First-principles data

Compound  Case  Theory  Remark  Energy required for removal at the least strongly held site found, any ligands being taken from the surface [eV]
initially adsorbate-free Si(111)-(2×2) with adatoms and rest atoms, bearing 3.9 adsorbed HF per nm²  removal of one surface atom as SiF4(g), 1.53 nm² cell  RPBE//r²SCAN+rVV10  not checked against measurements; a rebuilt layer, which a real surface needn't reach; an upper bound  1.71
Ge(100)-(2×1) whose dimer atoms each bear one H, after 12.5 O per nm² have adsorbed  removal of one surface atom as GeO(g), 1.28 nm² cell  HSE06//r²SCAN+rVV10  not checked against measurements; a rebuilt layer, which a real surface needn't reach; an upper bound  4.73
initially bare GaN(10-10), after adsorbing 3.0 HBr per nm²  removal of one surface atom as NH3(g), 0.99 nm² cell  rev-vdW-DF2//r²SCAN+rVV10  not checked against measurements; an upper bound  5.33
initially unpassivated GaAs(110) with fluorine adsorbed to an areal density of 11.8 atoms/nm²  removal of one surface atom as GaF(g), 1.35 nm² cell  r²SCAN+rVV10  not checked against measurements; a rebuilt layer, which a real surface needn't reach; an upper bound  3.79
initially unpassivated RuAl(110) with chlorine adsorbed to an areal density of 12.0 atoms/nm²  removal of one surface atom as Ru(g), 1.00 nm² cell  rev-vdW-DF2//r²SCAN+rVV10  not checked against measurements; a rebuilt layer, which a real surface needn't reach; an upper bound; r2SCAN+rVV10's magnetism here may be an artefact  8.52
AlN(0001) with 6.0 × 10¹⁴ HCl/cm² adsorbed on an initial termination of 75% Al–OH and 25% Al–H2O  removal of one surface atom as NH3(g), 1.00 nm² cell  r²SCAN+rVV10  not checked against measurements; a rebuilt layer, which a real surface needn't reach; an upper bound; the polar slab has an unscreened field; the starting surface has a lower form  1.05
NiSi(010) (Pnma, b < a and b < c) with 10.6 O atoms per nm² adsorbed on the clean surface  removal of one surface atom as SiO(g), 1.13 nm² cell  RPBE//r²SCAN+rVV10  not checked against measurements; a rebuilt layer, which a real surface needn't reach; an upper bound; the starting surface has a lower form  3.45
F-covered Nb(110) at a coverage of 9.8 F atoms/nm², starting from the clean surface  removal of one surface atom as NbF5(g), 0.92 nm² cell  RPBE//r²SCAN+rVV10  not checked against measurements; an upper bound  5.22
HCl/4H-SiC(11-20) at 14.9 HCl nm⁻², from the clean surface  removal of one surface atom as CCl4(g), 1.07 nm² cell  r²SCAN+rVV10  not checked against measurements; a rebuilt layer, which a real surface needn't reach; an upper bound  8.44
rearranged form of bare C54-TiSi2(001), after adsorbing 3.8 O per nm²  removal of one surface atom as SiO(g), 1.57 nm² cell  rev-vdW-DF2//r²SCAN+rVV10  not checked against measurements; a rebuilt layer, which a real surface needn't reach; an upper bound  3.49
rutile-type SnO2(110) slab with 2.3 HF per nm² adsorbed on its originally bare surface  removal of one surface atom as H2O(g), 1.29 nm² cell  rev-vdW-DF2//r²SCAN+rVV10  not checked against measurements; an upper bound; sensitive to the slab's thickness  3.46
TiO2-terminated tetragonal SrTiO3(001), initially bare, with 0.8 O per nm² each replaced by 2 F  removal of one surface atom as SrF2(g), 1.21 nm² cell  HSE06//r²SCAN+rVV10  not checked against measurements; an upper bound  4.93
initially bare amorphous InGaZnO4, after adsorbing 6.0 HCl per nm²  removal of one surface atom as ZnCl2(g), 1.16 nm² cell  RPBE//r²SCAN+rVV10  not checked against measurements; a rebuilt layer, which a real surface needn't reach; an upper bound; one patch of a glass that a learned potential made  0.62
I-covered Au(100) at a coverage of 5.9 I atoms/nm², starting from the clean surface  removal of one surface atom as AuI3(g), 1.34 nm² cell  r²SCAN+rVV10  not checked against measurements; an upper bound  4.80
Br-substituted bixbyite Y2O3(111) (initially bare, 4.6 O nm⁻² replaced, 2 Br for each)  removal of one surface atom as YBr3(g), 1.94 nm² cell  HSE06//r²SCAN+rVV10  not checked against measurements; a rebuilt layer, which a real surface needn't reach; an upper bound  1.70
initially uncovered monoclinic-phase WO3 (001) facet following adsorption of 2.8 HBr per square nanometre  removal of one surface atom as WO2Br2(g), 1.08 nm² cell  rev-vdW-DF2//r²SCAN+rVV10  not checked against measurements; an upper bound  3.64
initially bare diamond(100), with symmetric dimers (2×1), after adsorbing 4.0 HF per nm²  removal of one surface atom as CF2(g), 1.01 nm² cell  RPBE//r²SCAN+rVV10  not checked against measurements; an upper bound; r2SCAN+rVV10's magnetism here may be an artefact  7.39
pristine Cu2O(111) after adsorption of 0.8 HBr/nm²  removal of one surface atom as CuBr(g), 1.24 nm² cell  r²SCAN+rVV10  not checked against measurements; a rebuilt layer, which a real surface needn't reach; an upper bound; its electronic state is in doubt  3.77
hexagonal La2O3(0001), initially bare, with 3.3 O per nm² each replaced by 2 Br  removal of one surface atom as LaBr3(g), 1.20 nm² cell  rev-vdW-DF2//r²SCAN+rVV10  not checked against measurements; a rebuilt layer, which a real surface needn't reach; an upper bound  5.87
I-covered Rh(111) at a coverage of 4.0 I atoms/nm², starting from the clean surface  removal of one surface atom as RhI3(g), 0.75 nm² cell  r²SCAN+rVV10  not checked against measurements; an upper bound; its electronic state is in doubt; r2SCAN+rVV10's magnetism here may be an artefact  9.82
initially unpassivated ZrN(100) with oxygen adsorbed to an areal density of 14.3 atoms/nm²  removal of one surface atom as NO(g), 0.84 nm² cell  rev-vdW-DF2//r²SCAN+rVV10  not checked against measurements; a rebuilt layer, which a real surface needn't reach; an upper bound; the slab may be too thin  6.64
initially bare Ir(111), after adsorbing 7.9 O per nm²  removal of one surface atom as IrO2(g), 0.76 nm² cell  RPBE//r²SCAN+rVV10  not checked against measurements; an upper bound  3.90
initially bare In0.5Ga0.5As(110), after adsorbing 16.5 Cl per nm²  removal of one surface atom as GaCl3(g), 1.46 nm² cell  r²SCAN+rVV10  not checked against measurements; a rebuilt layer, which a real surface needn't reach; an upper bound; the alloy is an ordered stand-in  0.84
H-covered Ag(111) at a coverage of 4.6 H atoms/nm², starting from the clean surface  removal of one surface atom as Ag(g), 0.86 nm² cell  RPBE//r²SCAN+rVV10  not checked against measurements; an upper bound  2.46